| Formula | System | Method | Remark | Result |
|---|---|---|---|---|
| Si diffusion along the (11-22)[1-100] symmetric tilt grain boundary in hcp Ru | - | PBEsol | the same calculation in r2SCAN missed its lab check | energy of the substitutional Si above the most stable state of Si there 0.00 eV; energy of the pair of substitutional Si and a vacancy on Ru sites above the most stable state of Si there 2.16 eV; energy of the Si interstitial or interstitialcy above the most stable state of Si there 1.88 eV |
| Si diffusion along the coincidence interface of Rh(111) with Ta-terminated WC-type TaN(0001) | matched at 16:13 surface cells, rotated by 13.9°, TaN strained by 1.5% and 1.5% | r2SCAN | this method missed its lab check; an idealized interface | energy of the substitutional Si above the most stable state of Si there 0.00 eV |